First-principles data

With r2SCAN+rVV10 shifted to the HSE06 gap, we obtain for monoclinic Cs2PaS4Tl (P2/m) a refractive index in the long-wavelength limit of 2.29, an ion-clamped dielectric constant of 5.25, a refractive index at a wavelength of 589 nm of 2.46, a long-wavelength birefringence of 0.240, a birefringence at 589 nm of 0.337 and an E_onset (direct absorption, α = 1/μm) of 2.65 eV. With r2SCAN, we obtain for ZrFeSn (P-62m) a net magnetic moment μ of 0.00 Bohr magnetons per atom. Calculations on tetragonal AuCa4Pt (P4/mmm) with r2SCAN yield a plasma energy ħω_p of 3.34 eV, a Fermi-surface rms average of v_F of 5.49 ×10⁵ m/s, a ρ_0 × λ of 24.7 ×10⁻¹⁶ Ω m², a lowest plasma frequency ω_p of 3.30 eV, a highest plasma frequency ω_p in any direction of 3.44 eV and a figure of merit ρλ along the optimal transport axis of 23.7 ×10⁻¹⁶ Ω m². Calculations on orthorhombic IrPTe (Pca21) with r2SCAN yield a stiffness matrix element C11 of 364 GPa, a stiffness matrix element C12 of 71.0 GPa, a stiffness matrix element C13 of 69.9 GPa, a stiffness matrix element C22 of 330 GPa, a stiffness matrix element C23 of 68.8 GPa and a stiffness matrix element C33 of 365 GPa. Calculations on UFe2Al10 (Cmcm) with r2SCAN yield a V_zz(Fe) of -1.83 ×10²¹ V/m² and an iron electric field gradient (EFG) asymmetry parameter of 0.62. Calculations on Ba5La (P2/m) with r2SCAN yield a barium 5d density of states at the Fermi energy per eV per barium atom of 0.81, a lanthanum 5d density of states at the Fermi energy per eV per lanthanum atom of 1.17 and a lanthanum 4f density of states at the Fermi energy per eV per lanthanum atom of 0.094. Calculations on cubic IrMgNiZr (F-43m) with r2SCAN yield an interband imaginary permittivity ε″ at 3 eV of 15 and an interband imaginary permittivity ε″ at 5 eV of 11. With r2SCAN, we obtain for orthorhombic Pt3Rb (Pmmn) a D(E_F) with spin-orbit interaction of 0.73 per eV per atom and a SOC-corrected cohesive energy of 4.19 eV/atom.